formula  symmetry  system  functional  remark  peak τ-scaled power factor σS²/τ at 300 K [×10¹⁰ W/(m K² s)]  peak τ-scaled power factor σS²/τ at 600 K [×10¹⁰ W/(m K² s)]  peak τ-scaled power factor σS²/τ at 900 K [×10¹⁰ W/(m K² s)]
MgGeP2  #115  electrons in the conduction band  r2SCAN + SOC  The undoped crystal's own electrons and holes change the coefficient by 10 μV/K or more up to 10¹⁸ per cm³ at 600 K and up to 10¹⁹ at 900 K, and the second set's often at heavier doping and lower temperature too. Those values hang on the gap, and on giving electrons and holes the same relaxation time. r2SCAN usually makes a gap too narrow. HSE06 gives these bands a gap of 1.01 eV  6.5  29  64
Mg2Sn2As3P  #5  free holes  HSE06 + SOC  -  8.9  31  55